DFT results

With PBEsol, we obtain for a (110) slab of ScNbGa2 (P4/mmm) (8.2 Å film) a surface energy σ of 1.40 J m⁻².
Calculations on MgZn7O8 (Fm-3m) with PBEsol+D3(BJ) yield an excess enthalpy over a mechanical mixture of Fm-3m ZnO and Fm-3m MgO of -12.13 meV/atom.